DFT results

[DFT-PBEsol] Mg2GeO4 (space group Fd-3m): aggregate compressional wave velocity VP = 8.370 km/s, polycrystalline shear wave velocity = 4.807 km/s, Debye temperature (elastic) = 736.2 K; vs lab value: longitudinal speed of sound = 8.54 km/s (spinel, polycrystal), transverse speed of sound = 4.9 km/s (spinel, polycrystal)
[GFN1-xTB (tight binding)] In3AlGaP5 (space group #20): aggregate compressional wave velocity VP = 5.226 km/s, polycrystalline shear wave velocity = 2.712 km/s, Debye temperature (elastic) = 311.5 K
[DFT-PBEsol] Be2GeSiAs3P (space group #1): aggregate compressional wave velocity VP = 6.197 km/s, polycrystalline shear wave velocity = 3.731 km/s, Debye temperature (elastic) = 463.0 K
[hybrid DFT (HSE06)] ScPd6PbGe (space group #174): aggregate compressional wave velocity VP = 4.147 km/s, polycrystalline shear wave velocity = 1.911 km/s, Debye temperature (elastic) = 251.7 K
[PET-OMat-S (machine-learned potential)] HfCoNiGa (space group #216): aggregate compressional wave velocity VP = 4.424 km/s, polycrystalline shear wave velocity = 1.945 km/s, Debye temperature (elastic) = 272.2 K
[DFT-PBEsol] Zr4PdPt3In8 (space group #139): aggregate compressional wave velocity VP = 4.173 km/s, polycrystalline shear wave velocity = 2.072 km/s, Debye temperature (elastic) = 258.1 K
[PET-OMAD-S (machine-learned potential)] Na2LiRhH6 (space group #225): aggregate compressional wave velocity VP = 5.434 km/s, polycrystalline shear wave velocity = 3.392 km/s, Debye temperature (elastic) = 527.4 K
[DFT (r2SCAN)] In3TiSn2O6 (space group #12): aggregate compressional wave velocity VP = 5.191 km/s, polycrystalline shear wave velocity = 2.551 km/s, Debye temperature (elastic) = 344.4 K
[WC] BaY2O4 (space group #227): aggregate compressional wave velocity VP = 5.463 km/s, polycrystalline shear wave velocity = 2.474 km/s, Debye temperature (elastic) = 320.4 K
[DFT-PBEsol] Sc3AlSe4Te2 (space group #5): aggregate compressional wave velocity VP = 4.128 km/s, polycrystalline shear wave velocity = 2.381 km/s, Debye temperature (elastic) = 267.8 K
[DFT-PBEsol] Ni4AgPdSn8 (space group #12): aggregate compressional wave velocity VP = 4.383 km/s, polycrystalline shear wave velocity = 2.316 km/s, Debye temperature (elastic) = 288.4 K
[DFT (r2SCAN)] Sr4Ni4Sn7Si (space group Cm): aggregate compressional wave velocity VP = 4.223 km/s, polycrystalline shear wave velocity = 2.353 km/s, Debye temperature (elastic) = 272.0 K
[DFT-PBEsol] Ni8Cu3 (space group C2/m): aggregate compressional wave velocity VP = 5.941 km/s, polycrystalline shear wave velocity = 3.087 km/s, Debye temperature (elastic) = 468.2 K
[DFT-PBEsol] ZnIn2SeS3 (space group #8): aggregate compressional wave velocity VP = 3.930 km/s, polycrystalline shear wave velocity = 2.182 km/s, Debye temperature (elastic) = 250.2 K
[PET-OMAD-S (machine-learned potential)] In2Ga6AsPSb6 (space group #44): aggregate compressional wave velocity VP = 3.925 km/s, polycrystalline shear wave velocity = 2.155 km/s, Debye temperature (elastic) = 235.5 K
[HSE03] Ti3V3Pt2 (space group #155): aggregate compressional wave velocity VP = 6.015 km/s, polycrystalline shear wave velocity = 3.338 km/s, Debye temperature (elastic) = 453.4 K